DFT results

GGA-PBEsol run on Tl8C4Te2SeS [R3m] finished: ΔH_mix relative to Tl4C2TeSe (R3m) and Tl4C2TeS (R3m) = 0.022 meV atom⁻¹